Computed values

Calculations on the Dy₂Au₃Ga₅(101) surface in Ibam with DFT-r2SCAN yield an electron work function of 4.07 eV. Calculations on the (101) surface of CeIrGe in Pnma with DFT-r2SCAN yield an electron work function of 2.64 eV. Calculations on the (02-21) surface of K2Si in R-3m with r2SCAN+rVV10 yield an electron work function of 1.89 eV. Calculations on the Sc₂MgN(101̄2) surface in P6₃/mmc with DFT-r2SCAN yield an electron work function of 3.38 eV. Calculations on the Pd₃Au₅(221) surface in Cmmm with RPBE yield an electron work function of 5.08 eV. Calculations on the Ti₃MoIr₂(202̄1) surface in P3̄m1 with DFT-r2SCAN yield an electron work function of 3.92 eV. With DFT-r2SCAN, we obtain for the Sc₆Zr₂N(010) surface in C2/c an electron work function of 3.21 eV. With DFT-r2SCAN, we obtain for the (01-15) surface of Zr2MnFe3 in R-3m an electron work function of 3.85 eV. With rev-vdW-DF2, we obtain for the As₃Se₂(011̄2) surface in R3̄m an electron work function of 4.91 eV. With DFT-r2SCAN, we obtain for the Y₂Pt₃Cu(101̄1) surface in P6₃/mmc an electron work function of 3.28 eV. With DFT-r2SCAN, we obtain for the Ti₂N(130) surface in Cmcm an electron work function of 3.35 eV. With DFT-r2SCAN, we obtain for the Ba₃Au₄Ga₄(103) surface in Immm an electron work function of 2.60 eV.